{"compound": "clean W(110) surface", "system": "tetrakis(dimethylamido)hafnium adsorbed on a full inhibitor layer of (dimethylamino)trimethylsilane (bound by SiMe3(NMe2) → SiC5H14N* + ½ H2; 2.0 per nm²), 1.48 nm² surface unit cell", "method": "transition-state theory on optB88-vdW//r2SCAN+rVV10", "remark": "not checked against measurements; with estimated vibrations", "log10 of the rate coefficient for molecular desorption in s⁻¹ at 150 °C": 9.8, "log10 of the rate coefficient for molecular desorption in s⁻¹ at 250 °C": 11.6, "log10 of the rate coefficient for molecular desorption in s⁻¹ at 350 °C": 12.8}
{"compound": "out-diffusion of nitrogen at the stepped (321) surface of molybdenum", "system": "nitrogen at 1.8 atoms per nm², moving from its lowest energy minimum at depths of 2.15 to 4.3 Å to its lowest at depths up to 2.15 Å", "method": "r2SCAN+rVV10 on rescaled rev-vdW-DF2 geometries", "ZPE-uncorrected overall barrier [eV]": 0.98}
{"compound": "bixbyite In2O3", "system": "Zn atom occupying an In lattice site, charge +1, spin 1, on the In site with 6 O at a mean 2.19 Å, about C2 symmetry, nucleus: In with 6 O at 2.14 to 2.21 Å, 2.16 Å from the atom with the most spin, mean of 2 alike", "method": "PBEsol on HSE06 geometries", "remark": "a lower, rearranged state exists; the isotropic part lacks core polarization", "isotropic part of the ¹¹⁵In hyperfine interaction [MHz]": -61.4, "axial hyperfine parameter b for indium-115 (with A∥ = a + 2b) [MHz]": -1.16}
{"compound": "bare Si(100), with buckled dimers (p(2×2))", "system": "S atom (bonded to 4 F, and to 2 Si of the surface) of intact adsorbed SF4, coverage 0.85 per nm²", "method": "r2SCAN+rVV10", "remark": "at best metastable, as a reacted form is lower", "shortest S–F bond [Å]": 1.62, "maximum S–F bond length [Å]": 1.68, "min. S-Si bond length (to surface) [Å]": 2.32, "S-Si bond length to surface (max) [Å]": 2.36, "vertical position with respect to the top non-H surface atom prior to adsorption [Å]": 1.6}
{"compound": "interstitial H in amorphous In-Ga-Zn oxide (In:Ga:Zn = 1:3:6)", "system": "154-atom sample no. 2", "method": "HISS + transition-state theory with r2SCAN prefactors", "remark": "a learned potential made the glass; the activation energy is too high, to judge by measurements", "log₁₀(D / cm² s⁻¹) in charge state +1 at 100 °C": -18.2, "log₁₀(D / cm² s⁻¹) in charge state +1 at 200 °C": -14.5, "log₁₀(D / cm² s⁻¹) in charge state +1 at 300 °C": -12.1, "log₁₀(D / cm² s⁻¹) in charge state +1 at 400 °C": -10.4}
{"compound": "MeSH adsorbed on bare RuAl(110)", "system": "coverage 1.00 per nm², reacted: split into CH3S (on Ru) and H (on Ru), 1 S-H bond opened", "method": "r2SCAN+rVV10", "remark": "this method missed its lab check; other products may be lower", "adsorption energy of the reacted state relative to the gas-phase molecule (negative if exothermic) [eV]": -3.05}
{"compound": "interstitial Fe inside the layer in free-standing monolayer 2H-MoSe2", "method": "HSE06", "remark": "the same atoms are lower as another defect; such values missed their lab check", "ε(1+/0) − Ev [eV]": 1.13, "Ec − ε(1+/0) [eV]": 0.84, "(+1/0) charge transition level relative to the vacuum level [eV]": -4.59, "ε(0/1−) − Ev [eV]": 1.70, "Ec − ε(0/1−) [eV]": 0.28, "(0/-1) charge transition level relative to the vacuum level [eV]": -4.02}
{"compound": "gas-phase reaction InEt2(hmds) + H2O → InEt2(OH) + SiMe3(NHSiMe3)", "system": "hmds: bis(trimethylsilyl)amido", "method": "ωB97M(2)//PBE0-D3(BJ)", "remark": "not checked against measurements", "enthalpy of reaction at 298 K [kJ mol⁻¹]": 0.5}
{"compound": "CaZn2Al2", "space_group": "No. 139", "method": "LAK", "remark": "not checked against measurements", "a-axis ρ₀λ figure of merit in the constant-mean-free-path approximation [×10⁻¹⁶ Ω m²]": 11.4, "ρλ along the c axis at constant λ [×10⁻¹⁶ Ω m²]": 12.6, "direction-averaged ρ₀λ product (constant mean free path approximation) [×10⁻¹⁶ Ω m²]": 11.7}
{"compound": "IrAl", "space_group": "No. 221", "system": "freestanding NW (wire axis ∥ [100], D = 1.47 nm), wire stoichiometry Al19Ir19, 38 atoms in the 1D unit cell", "method": "r2SCAN", "remark": "not checked against measurements", "formation energy per atom relative to the parent bulk crystal at 0 K [eV per atom]": 0.588, "excess energy normalized by the nominal surface area at 0 K [J/m2]": 2.59}
{"compound": "L12 Cu3Au", "system": "single-crystalline, (110) top surface, in-plane current with I ⟂ [001], specularity parameter p = 0 at all surfaces", "method": "r2SCAN + a Boltzmann size-effect model", "remark": "not checked against measurements; its bulk resistivity comes from a calculation that missed its lab check", "ρ(295 K) of a square wire, w = h = 5 nm [μΩ-cm]": 21.8, "ρ(295 K) of a square wire, w = h = 10 nm [μΩ-cm]": 12.4, "ρ(295 K) of a square wire, w = h = 20 nm [μΩ-cm]": 7.72}
{"compound": "β-Si3N4", "system": "Si vacancy defect, charge -2, on the N site with 3 Si at 1.73 Å, atom: Si with 4 N at 1.62 to 1.77 Å, 2.9 Å from the defect", "method": "r2SCAN ΔSCF", "remark": "such values missed their lab check; the frozen core may make Si's shifts 10 to 20% too large", "Si 2p core-level shift (CLS) referenced to the ideal bulk crystal [eV]": -1.95, "initial-state Si 2p binding-energy shift with respect to the pristine crystal [eV]": -1.94, "final-state contribution to the Si 2p core-level shift relative to the perfect crystal [eV]": -0.01}
{"compound": "MgO", "space_group": "Fm-3m", "system": "B on Mg's site, with the pure elements as reservoirs", "method": "r2SCAN with HSE06 band edges", "remark": "not checked against measurements", "energy of defect formation with the Fermi level at the gap centre [eV]": 3.61, "thermodynamically stable charge state at EF = E_VBM + Eg/2 [e]": 1}
{"compound": "gaseous AlF(NH2)2⁺", "system": "doublet, cation of: diamidofluoroaluminium", "method": "ωB97X-D3(BJ)", "lowest spin population (Hirshfeld) on an individual amido ligand": 0.07, "highest sum of Hirshfeld atomic spin populations over one amido ligand": 0.90}
{"compound": "hydroxylated (-111) face of monoclinic-phase HfO2 bearing 2.3 terminal and 2.3 bridging OH groups per square nanometer", "system": "Cl atom (bonded to Si, and to Hf of the surface; Cl-Si 2.32 Å, Cl-surface Hf 2.68 Å) of intact adsorbed Si(nPr)Cl3, 0.76 nm⁻² coverage", "method": "r2SCAN on r2SCAN+rVV10 geometries", "remark": "at best metastable, as a reacted form is lower", "ground-state q_Bader(Cl) [e]": -0.73, "Q_Bader of Cl (final state, incl. core-hole charge) [e]": -0.01, "core-hole-induced increase in the adsorbate's Bader electron count (overestimates CT)": 0.16}
{"compound": "third transition state in the aqueous cleavage of the Si-H bond of Si(OH)3-H by F⁻", "system": "3 further explicit waters, etchant at 1 mol/L, associative path; at this point: H transfer", "method": "B3LYP-D4/C-PCM", "r(Si–H_leaving) [Å]": 3.387, "magnitude of the imaginary frequency ν‡ [cm^-1]": 927}